Calculated properties

Task: estimate the rigid-ion Morse (force field) result for tetragonal Ba2ZrTiO6 [P4/mmm, tetragonal] (started as Pmm2).
Answer: energy relative to the P4/mmm structure 0.00 meV/atom